{"compound": "Te on Se's site beside a vacancy of Se across the layer in free-standing monolayer 2H-WSe2", "method": "rev-vdW-DF2", "remark": "a lower bound, as the guest's own compounds aren't counted; not checked against measurements", "formation energy of the neutral defect (W-rich, Te from solid Te) [eV]": 2.09, "formation energy of the neutral defect (Se-rich, Te from solid Te) [eV]": 3.57}
{"compound": "in-layer H interstitial defect in free-standing ML 1T-PtS2", "method": "HSE06", "remark": "the same atoms are lower as another defect; a hybrid suits the metal reservoir poorly; not checked against measurements", "E_form (neutral, from H2 gas) [eV]": 3.22}